trigonal InNaCs₂H₆ (P3̄m1); G0W0@r²SCAN, before the exciton; calculated fundamental gap from G0W0 without electron–hole interaction 3.56 eV